Simulation summary

* LaBi2O4I (P4/mmm): DFT-r2SCAN phonon frequency ω of the mode with the highest Raman intensity 53 cm⁻¹, area fraction of the most intense Raman line in per cent 50, scattering efficiency of the strongest Raman-active phonon 750 ×10⁻⁹ per cm per sr, Raman scattering efficiency integrated over the whole spectrum 1500 ×10⁻⁹ per cm per sr, average electronic contribution to the dielectric constant 6.08
* CdS (P6_3mc): r²SCAN+rVV10 and r²SCAN phonon frequency ω of the mode with the highest Raman intensity 239 cm⁻¹, area fraction of the most intense Raman line in per cent 43, scattering efficiency of the strongest Raman-active phonon 73 ×10⁻⁹ per cm per sr, Raman scattering efficiency integrated over the whole spectrum 170 ×10⁻⁹ per cm per sr, average electronic contribution to the dielectric constant 5.46; vs expt.: CdS (wurtzite, P63mc): electronic permittivity = 5.2 (298 K)
* La2GeWO8 (I-4): DFT-r2SCAN phonon frequency ω of the mode with the highest Raman intensity 932 cm⁻¹, area fraction of the most intense Raman line in per cent 37, scattering efficiency of the strongest Raman-active phonon 370 ×10⁻⁹ per cm per sr, Raman scattering efficiency integrated over the whole spectrum 1000 ×10⁻⁹ per cm per sr, average electronic contribution to the dielectric constant 4.14
* Ag2ScInS4 (I-4): DFT-r2SCAN phonon frequency ω of the mode with the highest Raman intensity 272 cm⁻¹, area fraction of the most intense Raman line in per cent 47, scattering efficiency of the strongest Raman-active phonon 2700 ×10⁻⁹ per cm per sr, Raman scattering efficiency integrated over the whole spectrum 5700 ×10⁻⁹ per cm per sr, average electronic contribution to the dielectric constant 6.01
* MgIn2Te4 (P-42m): r²SCAN+rVV10 and r²SCAN phonon frequency ω of the mode with the highest Raman intensity 104 cm⁻¹, area fraction of the most intense Raman line in per cent 44, scattering efficiency of the strongest Raman-active phonon 9200 ×10⁻⁹ per cm per sr, Raman scattering efficiency integrated over the whole spectrum 21000 ×10⁻⁹ per cm per sr, average electronic contribution to the dielectric constant 7.68
* SrSiTeO6 (P312): DFT-r2SCAN phonon frequency ω of the mode with the highest Raman intensity 745 cm⁻¹, area fraction of the most intense Raman line in per cent 65, scattering efficiency of the strongest Raman-active phonon 290 ×10⁻⁹ per cm per sr, Raman scattering efficiency integrated over the whole spectrum 450 ×10⁻⁹ per cm per sr, average electronic contribution to the dielectric constant 3.14
* ordered Hg0.5Zn0.5S (Pna2_1): DFT-r2SCAN phonon frequency ω of the mode with the highest Raman intensity 278 cm⁻¹, area fraction of the most intense Raman line in per cent 30, scattering efficiency of the strongest Raman-active phonon 670 ×10⁻⁹ per cm per sr, Raman scattering efficiency integrated over the whole spectrum 2300 ×10⁻⁹ per cm per sr, average electronic contribution to the dielectric constant 6.82
* NaBa4B3N6 (Im-3m): DFT-r2SCAN phonon frequency ω of the mode with the highest Raman intensity 1039 cm⁻¹, area fraction of the most intense Raman line in per cent 61, scattering efficiency of the strongest Raman-active phonon 140 ×10⁻⁹ per cm per sr, Raman scattering efficiency integrated over the whole spectrum 230 ×10⁻⁹ per cm per sr, average electronic contribution to the dielectric constant 4.04